Within r2SCAN+rVV10, monoclinic Hf0.75Zr0.25O2, space group P21/c, doped with gadolinium (6.25% of cation sites) and containing 1.56% compensating oxygen vacancies (stress-free, one quasi-random Hf23Zr7Gd2O63 cell) is found to have a Z*(Gd), mean of 3.93 e, a Z*(Hf), mean of 5.13 e, a Z*(Zr), mean of 5.21 e and a Z*(O), mean of -2.57 e.